First-principles data

At the r2SCAN+rVV10+SOC level, TaGa (P21/m) shows an electronic DOS in a window of about ±0.4 eV centered on the Fermi energy of 0.221 states/eV per atom.
According to HSE, orthorhombic Pt$_2$PdGa (Fmmm) has an electronic DOS in a window of about ±0.4 eV centered on the Fermi energy of 0.437 states/eV per atom.
At the r²SCAN level, Ca3CoC4 (C2/m) (-0.5% biaxial strain in the (100) plane) shows a min. optical phonon freq. at Γ (imag. as negative) of 87.24 1/cm.
At the r²SCAN level, orthorhombic ordered ScSi$_{0.5}$Ge$_{0.5}$ (Amm2) (remark: without LO-TO splitting) shows a highest phonon wavenumber at q = 0 (without LO–TO splitting) of 332 1/cm.
According to GGA-PBEsol, tetragonal Sc$_2$NiPd (P4/mmm) (remark: doubtful) has an electronic DOS in a window of about ±0.2 eV centered on the Fermi energy of 0.608 states/eV per atom.
According to GGA-PBEsol, orthorhombic ordered In$_{0.25}$Ga$_{0.75}$Sb$_{0.75}$As$_{0.25}$ (Pmm2) (+1.5% uniaxial strain along [100]) has a mean atomic volume of 28.6 Å³/atom.
At the DD-RSH-CAM level, In2SeS (R3m) shows a calculated bandgap energy of 1.55 eV.
At the rVV10 level, trigonal ordered Hf$_{0.6}$Ti$_{0.4}$S$_{0.2}$Se$_{1.8}$ (P3m1) (remark: without LO-TO splitting) shows a highest phonon wavenumber at q = 0 (without LO–TO splitting) of 298 1/cm.
At the GGA-PBEsol level, Rh3Pt3Au2Zn4 (I4/mmm) shows a mean atomic volume of 14.2 Å³/atom.
At the r²SCAN level, monoclinic Ca$_2$TaN$_3$ (C2/c) shows a harmonic mean of the directional hole effective masses of 0.555 m0.
According to r²SCAN, SrAuZn3 (I4mm) has an electronic DOS in a window of about ±0.2 eV centered on the Fermi energy of 0.489 states/eV per atom, a direction-averaged Drude plasma frequency of 5.858 eV, a Drude plasma frequency for light polarized in the basal plane of 6.342 eV, a Drude ħω_p (c-axis component) of 4.745 eV, an orientationally averaged ρλ figure of merit of 11.29 10⁻¹⁶ Ω m² and a (ρλ)_ab of 9.355 10⁻¹⁶ Ω m².
According to PBEsol+D3(BJ), tetragonal Mg$_2$HgN$_2$ (I4/mmm) has a mean atomic volume of 12.4 Å³/atom.
At the r²SCAN level, cinnabar cadmium(II) telluride (+2.4% biaxial strain in the (10-10) plane) shows an energy difference ΔE with respect to the unstrained lattice of 7.429 meV per atom and an average in-plane stress (tensile positive) of 1.643 GPa.
According to PET-OMat-S (machine-learned potential), delafossite PdCoO$_2$ has a min. optical phonon freq. at Γ (imag. as negative) of 156.1 1/cm.
At the PBEsol+D3(BJ) level, hexagonal KInSi (P$\bar{6}$m2) (on the lattice of KGaSi) shows an electronic DOS in a window of about ±0.2 eV centered on the Fermi energy of 0.193 states/eV per atom and an average electron speed at the Fermi level of 3.656 10⁵ m/s.
According to r2SCAN+D3(BJ), orthorhombic TaW$_5$Li$_4$ (Cmmm) has an electronic DOS in a window of about ±0.4 eV centered on the Fermi energy of 0.828 states/eV per atom.